DFT results

When a dangling bond of C3≡Si• type near the Al2O3/4H-SiC(0001) interface (d = 0.9 Å into 4H-SiC, interface 1: Al2O3/Si-face 4H-SiC(0001)) is calculated with HSE06 hybrid DFT (remark: one site in one model; this method failed its lab check), the optical charge-transition level from charge +1 to 0, relative to the 4H-SiC VBM is 2.79 eV, the Franck-Condon relaxation energy in charge state 0 after the vertical transition from +1 is 1.13 eV, the optical charge-transition level from charge 0 to +1, relative to the 4H-SiC VBM is 0.56 eV, the Franck-Condon relaxation energy in charge state +1 after the vertical transition from 0 is 1.09 eV and the mass-weighted structural difference between the equilibrium geometries in charge states +1 and 0 is 2.4 amu^½ Å. When the reaction Ge2H5* → GeH2* + GeH3* (decomposition of an adsorbed fragment; the group's GeH3 moves to a surface Si atom that is bonded to its site, and its Ge atom bonds to a surface Si atom that is bonded to its site) at neighbouring atoms of two dimers in one row (Si-Ge2H5 and Si-H) on Si(001) 2×1 surface without co-adsorbates (surface cell area 2.36 nm²) is calculated with transition-state theory on RPBE//r2SCAN+rVV10 (remark: r2SCAN+rVV10 missed its lab check on barriers; a state with two lone dangling bonds may have a lower, spin-polarized form), the decadic logarithm of the kinetic constant for passing over the barrier, k in s⁻¹, at 400 °C is 8.9, the decadic logarithm of the kinetic constant for passing over the barrier, k in s⁻¹, at 600 °C is 9.7, the decadic logarithm of the kinetic constant for passing over the barrier, k in s⁻¹, at 800 °C is 10.2 and the decadic logarithm of the kinetic constant for passing over the barrier, k in s⁻¹, at 1000 °C is 10.6. We ran DD-r2SCAN on S on O's site in monoclinic HfO2 (P21/c) (in its lowest form at each charge) (remark: not checked against measurements) and found that its lowest principal elastic dipole moment at charge 0 (positive sign: defect expands the lattice) is -3.9 eV, its intermediate principal elastic dipole component, charge 0 (sign convention: positive = expansive) is 7.8 eV and its largest eigenvalue of the defect force-dipole tensor at charge 0 (positive when the defect expands the lattice) is 23.4 eV. When the reaction AsH3(g) → AsH2* + H* (dissociative adsorption) at the two atoms of one dimer (bare Si and bare Si) on clean Si(001)-(2×1) with one subsurface Ga atom just below the reaction site (surface cell area 2.36 nm²) is calculated with HSE06-D3(BJ)//r2SCAN+rVV10 (remark: r2SCAN+rVV10 missed its lab check on barriers; the adsorbed state is at another site), the activation barrier relative to the adsorbed state is 0.69 eV. When Al in place of Hf at the 180° domain wall on (100) in polar orthorhombic (Pca21) Hf0.5Zr0.5O2 (with the tetragonal pattern reversed and the polar layers in register, cations ordered in planes that alternate along c, charge -1, defect at (0, 0, 0) of the non-polar parent's cell, one defect per 51 Å² of wall, wall moving with oxygen crossing the cation plane) is calculated with r2SCAN+rVV10 (remark: not checked against measurements), the activation energy for motion of an equal area of pristine domain wall is 0.112 eV. We ran HSE06 hybrid DFT on Os at the Zr position in monoclinic ZrO2 (spin magnetic moments of 2 and 3 μB in charge states +2 and +1, respectively) (remark: a lower electronic state was found; such values missed their lab check) and found that its photoluminescence linewidth at 0 K for recombination of a conduction-band electron with the defect in charge state +2 is 0.57 eV. When the MnP-type RhSi(011) slab in which one Rh atom 0.8 Å below the Si-terminated surface is replaced by P (shortest axis b, longest axis c, phosphorus relaxes out of the lattice site) is calculated with rev-vdW-DF2 (remark: this method missed its lab check on pure metals; metastable, as the impurity lies lower away from the site; reference state: a whole plane shifted sideways, so it may depend on the slab's size), the E_segr from a like site at 3.3 Å depth to this site (negative if exothermic) is -0.99 eV. When an isolated system of one neutral sulfur atom and one neutral hafnium atom (zero of energy at infinitely separated atoms, lowest electronic state obtained) is calculated with scalar-relativistic LDA (remark: not checked against measurements), the pair potential V(r) at r = 0.25 Å is 10656.1 eV, the pair potential V(r) at r = 0.3 Å is 6764.9 eV, the pair potential V(r) at r = 0.35 Å is 4514.5 eV, the pair potential V(r) at r = 0.4 Å is 3128.4 eV, the pair potential V(r) at r = 0.45 Å is 2214.6 eV and the pair potential V(r) at r = 0.5 Å is 1586.3 eV. We ran B2GP-PLYP-D3(BJ)//ωB97X-D3(BJ) on the S-loss channel forming WCl4⁻ in DEA to gaseous WSCl4 (remark: not checked against measurements) and found that its reaction threshold energy from thermochemistry at 0 K is 2.36 eV. When the formation of MoO2NCl* and HCl* from MoO2(HCl)NCl* on the Mo/N-terminated (001) facet of β-phase Mo2N is calculated with r2SCAN+rVV10//rev-vdW-DF2 (remark: this method puts whole depositions too far uphill), the ΔrE for separately adsorbed species is -0.16 eV. When the Si-N cleavage reaction in the SiN_x wet etch by aqueous NH3 (model cluster Si(OH)3-N(SiH3)2) (3 additional explicit H₂O, etchant at 1 mol L⁻¹, associative reaction path) is calculated with ωB97M-V/SMD//B3LYP-D4 (remark: this method missed its lab check; ωB97M-V's Si-N barriers are far below those from measured etch rates), the free energy of activation ΔG_act (25 °C, max. rise from reactants or any prior minimum) is 112.0 kJ mol⁻¹, the log10 of the pseudo-first-order Eyring rate constant per bond in s⁻¹ at 25 °C and 1 mol/L etchant is -6.8 and the per-bond log_10(k_TST/L mol⁻¹ s⁻¹) at 25 °C in the dilute limit is -6.8. We ran DFT-LDA on perovskite-type SrTiO3 ((111) film at +1% biaxial strain, space group Cc, pseudocubic axes a ≤ b ≤ c) (remark: not checked against measurements; functionals disagree on how polar it is; the cell is polar, so this may be a frozen ferroelectric's response; omits the quantum motion that keeps real SrTiO3 non-polar) and found that its ionic polarization calculated from formal charges is 7.4 μC/cm2. When gaseous MoCl2(NMe2)⁻ (quintet, anion of: dichloro(dimethylamido)molybdenum) is calculated with PBE0-D3(BJ)//ωB97X-D3(BJ), the Eel(S = 1) − Eel(S = 2) is 0.46 eV. When Fe at the Ti position in anatase (TiO2) (charge +2, spin 2, about Cs symmetry, nucleus: Ti with 6 O at 1.89 to 2.03 Å, 3.02 Å from the atom with the most spin) is calculated with r2SCAN on HSE06 geometries (remark: not checked against measurements; a lower, rearranged state exists; the sign means little, as η is near 1), the ⁴⁷Ti quadrupolar coupling constant is -8.27 MHz. When the gas-phase dissociation InMe(NMe2)2 → InMe(NMe2) + NMe2 is calculated with B2GP-PLYP-D3(BJ)//ωB97X-D3(BJ) (remark: not checked against measurements), the BDE(0 K) is 2.50 eV. We ran binary-encounter-Bethe (BEB) theory on Hartree-Fock orbitals with an ωB97M-V threshold on gaseous ClCO (name: chloroformyl radical) (remark: not checked against measurements) and found that its total ionization cross section at an incident electron energy of 12 eV is 0.102 Å², its total ionization cross section at an incident electron energy of 15 eV is 0.454 Å², its total ionization cross section at an incident electron energy of 20 eV is 1.48 Å², its total ionization cross section at an incident electron energy of 30 eV is 3.32 Å², its total ionization cross section at an incident electron energy of 50 eV is 5.05 Å² and its total ionization cross section at an incident electron energy of 70 eV is 5.56 Å².